Calculated properties

* Hf2GaC [R3m, No. 160]: GGA-PBEsol density of states within about 0.2 eV of the Fermi energy 0.273 states/eV per atom, Fermi velocity averaged over the Fermi surface 5.869 10⁵ m/s, VRH shear modulus G 103.0 GPa, Hill Young's modulus E_H 250.3 GPa, direction-averaged Drude plasma frequency 4.062 eV, intraband plasma energy for polarisation parallel to the basal plane 4.824 eV
* Sn3Pb2Si3 [P3m1, No. 156]: r²SCAN unit-cell edge length a 4.407 Å, unit-cell parameter c 14.52 Å, density ρ 5.812 g cm⁻³, average nearest-neighbor distance ⟨d_NN⟩ 2.641 Å, smallest first-neighbour distance of tin 2.602 Å, distance from tin to the furthest atom in its first coordination sphere 2.932 Å
* Ru2NiAl3 [P-3m1, No. 164], +1.5% biaxial strain in the (0001) plane: r²SCAN (remark: without LO-TO splitting) maximum zone-center phonon frequency (no LO-TO splitting) 369 cm^-1
* CrFePd8Au2 [Fmmm, No. 69]: PET-OMat-S (machine-learned potential) (remark: not the ground state) formation energy per atom -0.07 eV/atom
* B5N3P2 [Imm2]: GGA-PBEsol power reflection coefficient at 589 nm 23.86 %, refractive index n (λ = 589 nm) 2.909, extinction coefficient k at 589 nm 0.047, refractive index n (λ = 193 nm) 3.442, extinction coefficient k at 193 nm 1.630
* Mg6PbO8 [Fm-3m]: GGA-PBEsol Poisson's ratio (Hill) 0.223, polycrystalline longitudinal sound velocity 6.902 km s⁻¹, aggregate shear-wave velocity V_S 4.121 km s⁻¹, θ_D from elastic constants 616.1 K
* Rb3WO3F3 [R3]: GGA-PBEsol total (electronic + ionic) dielectric constant 7.7
* Sr2Co3Ge [R-3m, No. 166]: GGA-PBEsol density of states within about 0.2 eV of the Fermi energy 1.199 states/eV per atom, degree of spin polarisation around E_F -55.93 %, VRH shear modulus G 25.84 GPa, Hill Young's modulus E_H 69.89 GPa, C11 140.9 GPa, C12 71.42 GPa
* AgCu2Ti [I-4m2, No. 119]: HSE (remark: doubtful: it includes the strain energy of another functional's geometry) formation energy per atom 0.13 eV/atom
* NaSrHgBi [F-43m, No. 216]: HSE cell volume per atom 31.1 Å³/atom
* GeSi7C2 [R3m], at 4 GPa: MACE-MPA-0 (machine-learned potential) frequency of the lowest Γ-point optical mode (negative values denote imaginary frequencies) 63.40 cm^-1
* Cs2CaI4 [I4/mmm, No. 139], -0.8% biaxial strain in the (001) plane: GGA-PBEsol frequency of the lowest Γ-point optical mode (negative values denote imaginary frequencies) 16.80 cm^-1, average high-frequency dielectric constant 3.280, long-wavelength refractive index n_∞ averaged over polarisation directions 1.811, optical birefringence (extraordinary minus ordinary) -0.013